First-principles data

Within GGA-PBEsol, YSc$_2$Ge$_4$ (yttrium scandium germanide) (space group Immm, no. 71) is found to have an average DOS within approximately ±0.2 eV of the Fermi level of 0.370 states/eV per atom, a shear modulus (VRH average) of 37.54 GPa, a Hill Young's modulus E$_H$ of 98.48 GPa, an isotropic Poisson ratio (VRH) of 0.311, a longitudinal acoustic velocity (polycrystalline average) of 4.889 km/s and a polycrystalline transverse sound velocity of 2.558 km/s.